{"formula": "IrCu₄Ag", "sg": "#156", "case": "+2% uniaxial strain along [11-20]", "xc": "r2SCAN+SOC", "calculated band gap [eV]": 0.0}